Computed values

r²SCAN, from the optical spectrum gives Ta3Sb (space group Pm-3n) a free-carrier plasma frequency ω_p of 2.61 eV. r²SCAN, from the optical spectrum predicts that Hg1 Rh2 Th2 (space group P4/mbm, #127) has a free-carrier plasma frequency ω_p of 3.91 eV. r²SCAN, from the optical spectrum gives P1 Sb4 Se7 (space group P-3m1, #164) (wavelength: 550, thickness: 10) a free-carrier plasma frequency ω_p of 2.23 eV. r²SCAN, from the optical spectrum gives A15 V3Ge (space group Pm-3n, #223) a free-carrier plasma frequency ω_p of 3.53 eV. r²SCAN, from the optical spectrum gives C2 Si1 Ti3 (space group P63/mmc, #194) a free-carrier plasma frequency ω_p of 4.29 eV. r²SCAN+rVV10, from the optical spectrum predicts that Hf4 N6 Th1 (space group Cmcm, #63) has a free-carrier plasma frequency ω_p of 3.68 eV. r²SCAN, from the optical spectrum predicts that Hf7 N8 (space group P-1, #2) (wavelength: 633, thickness: 10) has a free-carrier plasma frequency ω_p of 4.95 eV. r²SCAN, from the optical spectrum gives B1 Fe1 Tb1 (space group Pnma, #62) (wavelength: 633, thickness: 10) a free-carrier plasma frequency ω_p of 2.37 eV. r²SCAN+rVV10, from the optical spectrum predicts that Pd2 Se1 (space group Pnma, #62) has a free-carrier plasma frequency ω_p of 2.31 eV. r²SCAN+rVV10, from the optical spectrum gives Fe4Ir (space group R-3m) a free-carrier plasma frequency ω_p of 4.87 eV. r²SCAN, from the optical spectrum gives In3 Nb1 Ti4 (space group I4/mmm, #139) a free-carrier plasma frequency ω_p of 1.98 eV. r²SCAN+rVV10, from the optical spectrum predicts that Bi3 O1 Sr6 (space group Cmc21, #36) has a free-carrier plasma frequency ω_p of 1.58 eV. r²SCAN+D4, from the optical spectrum gives Ag3 Hf1 (space group P4/nmm, #129) a free-carrier plasma frequency ω_p of 5.11 eV. PBEsol, from the optical spectrum predicts that Na2PdP (space group Cmcm) (wavelength: 633, thickness: 10) has a free-carrier plasma frequency ω_p of 2.88 eV. r²SCAN, from the optical spectrum gives Si2 Y1 (space group Cmmm, #65) a free-carrier plasma frequency ω_p of 3.45 eV. r²SCAN, from the optical spectrum gives Hf2AlC MAX phase (space group P63/mmc) a free-carrier plasma frequency ω_p of 4.31 eV. r²SCAN+rVV10, from the optical spectrum predicts that CaPdIn (space group Pnma) has a free-carrier plasma frequency ω_p of 4.38 eV. r²SCAN, from the optical spectrum gives Sc3 Si1 Te2 (space group P-3m1, #164) a free-carrier plasma frequency ω_p of 3.56 eV. r²SCAN+rVV10, from the optical spectrum predicts that N3 Sc2 Ti1 (space group I4/mmm, #139) has a free-carrier plasma frequency ω_p of 5.03 eV. r²SCAN, from the optical spectrum predicts that O3-NaTiO2 has a free-carrier plasma frequency ω_p of 2.38 eV. r²SCAN, from the optical spectrum predicts that Ga6 Lu1 Y1 (space group P63/mmc, #194) has a free-carrier plasma frequency ω_p of 5.13 eV. r²SCAN, from the optical spectrum predicts that Bi5 Se8 (space group F-43m, #216) has a free-carrier plasma frequency ω_p of 0.71 eV. r²SCAN, from the optical spectrum gives Bi4 Hf1 Ti4 (space group I4/m, #87) a free-carrier plasma frequency ω_p of 2.35 eV. r²SCAN+rVV10, from the optical spectrum gives Hf2CSe MAX phase (wavelength: 633, thickness: 10) a free-carrier plasma frequency ω_p of 3.26 eV. r²SCAN, from the optical spectrum gives Ba4 Bi5 Sn2 (space group I4/mmm, #139) a free-carrier plasma frequency ω_p of 4.93 eV. r²SCAN+rVV10, from the optical spectrum predicts that Ga3 Zr2 (space group Fdd2, #43) has a free-carrier plasma frequency ω_p of 3.32 eV. r²SCAN, from the optical spectrum gives Mo1 Nb1 Te4 (space group P-6m2, #187) a free-carrier plasma frequency ω_p of 1.98 eV. r²SCAN, from the optical spectrum predicts that B6 Er1 Mn2 (space group Immm, #71) (wavelength: 633, thickness: 10) has a free-carrier plasma frequency ω_p of 2.75 eV. r²SCAN, from the optical spectrum gives Ni2 O3 (space group R-3c, #167) a free-carrier plasma frequency ω_p of 2.21 eV. r²SCAN, from the optical spectrum predicts that S1 Se3 Y3 (space group I4132, #214) has a free-carrier plasma frequency ω_p of 2.70 eV. r²SCAN+rVV10, from the optical spectrum gives La3Ni4 (space group Cmcm) a free-carrier plasma frequency ω_p of 2.48 eV. PBEsol, from the optical spectrum predicts that Ru1 Ta2 (space group I4/mmm, #139) (wavelength: 633, thickness: 10) has a free-carrier plasma frequency ω_p of 5.75 eV.